Calculated properties

Q: What does HSE06+SOC give for a Si0.375Ge0.625/Ge heterostructure, coherently strained to (001)-oriented Si0.5Ge0.5?
A: The barrier height for electrons going from Si0.375Ge0.625 to Ge is 0.136 eV, the barrier height for holes going from Si0.375Ge0.625 to Ge is -0.391 eV, the theoretical band gap Eg of Si0.375Ge0.625 is 0.936 eV and the theoretical band gap Eg of Ge is 0.681 eV.

Q: What does HSE06+SOC give for an In0.125Al0.875N/Al0.125Ga0.875N heterostructure, coherently strained to (0001)-oriented GaN?
A: The barrier height for electrons going from In0.125Al0.875N to Al0.125Ga0.875N is -0.513 eV, the theoretical band gap Eg of In0.125Al0.875N is 4.338 eV and the theoretical band gap Eg of Al0.125Ga0.875N is 3.466 eV.